First-principles data

formula	symmetry	functional	remark	alloy formation enthalpy from the Cm parent compounds Hf₂NbVN₄ and Zr₂NbVN₄ [meV/atom]
Hf1 N4 Nb1 V1 Zr1	P1	HSE	doubtful: the cells may differ in a second way, such as a distortion that only some of them made, so their differences needn't come from the stated change	-5.171